| Compound | Space group | System | Functional | Remark | Result |
|---|---|---|---|---|---|
| Hf2Sn3S4Se6 | P3m1 | -0.75% biaxial strain in the (0001) plane | rev-vdW-DF2 | doubtful: the gap is so narrow that the bands may be inverted | hole effective mass (harmonic mean over directions) 0.272 m_e |
| ZnCd4Se5 | I-4 | - | WC | - | hole effective mass (harmonic mean over directions) 0.142 m_e |
| SbInF6 | R-3 | - | DFT-LDA | doubtful: it relaxed to a cell whose proportions differ from the given one's by over 8% | hole effective mass (harmonic mean over directions) 2.012 m_e; isotropic shear modulus μ (Hill approximation) 15.55 GPa; Young's modulus (Voigt–Reuss–Hill average) 43.08 GPa; elastic modulus C11 79.63 GPa; elastic modulus C12 51.91 GPa; elastic modulus C13 55.51 GPa |
| MgPo (magnesium polonide) | F-43m | - | LDA (VWN) | - | hole effective mass (harmonic mean over directions) 0.206 m_e |